Simulation summary

r²SCAN predicts that WC-type vanadium nitride has a total magnetic moment per atom of 0.00 μB/atom.
r²SCAN predicts that Ir8Pd3Hg3CdGa3Al6 [Pmm2] has a theoretical band gap of 0.00 eV.
r²SCAN gives the (103) facet of Fe2Co3Pd5 [P4/mmm, #123] an E_surf of 2.04 J m-2.
r²SCAN+U gives PbMn3(PO4)3 [Imma, #74] a K_0 of 107 GPa.
r²SCAN+U+rVV10 gives TiO(SeO4) [P4/n, #85] a ΔH_f of -1.75 eV atom⁻¹.
HSE06+D3 predicts that CsZn2AlTe4 [C2221, #20] has a volume of 31.2 Å3/atom.
r²SCAN gives CsSn15Te15I [P1, #1] a volume of 34.6 Å3/atom.
r²SCAN predicts that AgBiF4 [I41/amd, #141] has a ΔH_f of -2.13 eV atom⁻¹.
r²SCAN gives NbRuSb half-Heusler a volume of 19.5 Å3/atom.
r²SCAN gives LaNiGa3 [I4mm, #107] a total magnetic moment per atom of 0.00 μB/atom.
r²SCAN+rVV10, without spin-orbit coupling, at 300 K gives orthorhombic silicon disulfide a m*_DOS,e of 1.47 m_0 and a density of states effective mass of holes m_dh of 3.13 m_0.
r²SCAN predicts that the (11-20) surface of Sc2TaRe3 [R-3m] has an E_surf of 2.75 J m-2.
vdW-DF3-opt2 predicts that HgW18S35 [P3m1, #156] (remark: the magnetic order is undecided) has a maximum on-site magnetic moment of 0.25 μB and a saturation magnetization of 0.02 T.
r²SCAN gives FeAl3Sb4 [P-4m2, #115] a maximum on-site magnetic moment of 3.38 μB, a saturation magnetization of 0.00 T and an energy of the lowest non-ferromagnetic order relative to the ferromagnetic state of -314 meV per magnetic atom.
r²SCAN predicts that the (130) surface of Zr6GeSi [P-4] has an E_surf of 1.91 J m-2.
r²SCAN gives Dy2Ru2GaSi3 [Amm2, #38] a volume of 17.8 Å3/atom.
r²SCAN+rVV10 gives TlAlS2 [C2/c, #15] a total magnetic moment per atom of 0.00 μB/atom.
r²SCAN gives half-Heusler ScPdSb [F-43m, #216] a ρ_calc of 7.11 g/cm³, a decomposition energy ΔE_d (compound minus competing phases) of -202 meV/atom and an E_coh per atom of 4.69 eV atom⁻¹.
HSE06 with spin-orbit coupling where it matters, at 300 K gives InGaO3 II a HSE06 electron DOS mass of 0.24 m_0.
r²SCAN gives Ag2Si3O7 [Cmc21, #36] a ρ_calc of 3.98 g/cm³, a decomposition energy ΔE_d (compound minus competing phases) of 34 meV/atom and an E_coh per atom of 5.55 eV atom⁻¹.
r²SCAN gives the (10-10) facet of LiPb3SiSe4I3 [P63, #173] an E_surf of 0.15 J m-2.
r²SCAN predicts that the (20-1) facet of Fe3Sn4 [C2/m, #12] has a workfunction of 4.29 eV.
r²SCAN+rVV10 gives Cu3SbS3 [P213, #198] (remark: with most of the surface rearranged) an average surface energy of the equilibrium crystal shape of 0.38 J m-2, an equilibrium morphology flatness of 1, a crystal elongation from the Wulff construction of 1, a degree of sphericity of the equilibrium crystal habit of 0.92 and a formation energy of a 5-nanometer particle of -0.144 eV atom⁻¹.
r²SCAN gives Cs2ZnGeS4 [C2, #5] a ρ_calc of 3.51 g/cm³, a decomposition energy ΔE_d (compound minus competing phases) of 7 meV/atom and an E_coh per atom of 3.42 eV atom⁻¹.